First-principles data

Compound  Case  Theory  Remark  Reaction energy of the ligand's uptake [eV]
fluorinated (-111) surface of monoclinic ZrO2 with 18.0 F atoms per nm²  reaction Zr(THF)* + THF(g) → Zr(THF)2* at a top Zr atom (originally bonded to 6 F; already out on the surface, 6.4 Å from its lattice site), on a reconstructed surface, cell area 1.33 nm²  rev-vdW-DF2//r2SCAN+rVV10  not checked against measurements; includes a rearrangement of the surface; the last uptake includes an O atom's return to its site; the surface has many rebuilt forms, and lower ones may exist; the surface is metastable, as it has a lower form  -1.45